At the GGA-PBEsol level, MoFeSn in P6₃/mmc (-1% biaxial strain in the (0001) plane) shows a lattice constant a of 4.418 Å, a lattice constant c of 5.358 Å, a density of 9.917 g/cm³, a mean distance to the nearest neighbour of 2.594 Å, a shortest distance from Mo to its first shell of neighbours of 2.679 Å and a longest distance from Mo to its first shell of neighbours of 2.881 Å.